{"compound": "diamond cubic elemental silicon", "space_group": "Fd-3m", "system": "substitutional copper impurity, charge 0, spin 1/2, about Cs symmetry, nucleus: Si with 4 Si at 2.36 to 2.37 Å, 3.87 Å from the atom with the most spin, mean of 2 alike", "method": "PBEsol on HSE06 geometries", "remark": "not the lowest state that a search found; not HSE06's ground state; a mean over unlike nuclei or directions; may be spin-contaminated; sensitive to the k-mesh; the isotropic part lacks core polarization", "isotropic ²⁹Si hyperfine coupling a [MHz]": -7.27, "axial ²⁹Si hyperfine coupling b (A∥ = a + 2b) [MHz]": -2.27}